First-principles data

hexagonal Mn3OsH in P63/mmc by r2SCAN → atomic volume 11.4 Å³ per atom
cubic MoSI in F-43m by r2SCAN+rVV10 → smallest principal value of the conduction-band effective mass tensor 0.70 m0, heaviest principal electron mass 0.70 m0, DOS effective mass of electrons m_de 1.42 m0, splitting between the lowest and next conduction bands at the conduction band minimum 0.62 eV, minimum interband spacing to the next-higher band over near-edge electron states 0.54 eV, smallest principal effective mass of holes 5.69 m0
orthorhombic CoMnS2 in Pmc21 by HSE06 → calculated band gap 1.98 eV
tetragonal KNi2P2 in I4/mmm by r2SCAN → formation enthalpy -0.57 eV/atom
orthorhombic Mg3VO4 in Cmmm by HSE06 → calculated band gap 3.18 eV
monoclinic BaPd4Se6 in C2/m by r2SCAN → shear modulus μ 15 GPa, modulus of elasticity 38 GPa
monoclinic BiSbS2F2 in P21 by r2SCAN+D4 → formation enthalpy -1.28 eV/atom
tetragonal CsNaSe in P4/nmm by PBE → formation enthalpy -1.11 eV/atom